Simulation summary

Crystal & Symmetry & Functional & Energy relative to the most stable decomposition products [meV per atom] & Energy of cohesion [eV/atom] & Total DOS at the Fermi energy [per eV per atom] \\
\hline
AlN2Zr4 & P6_3/mmc & DFT-r2SCAN & 80 & 6.39 & 0.57 \\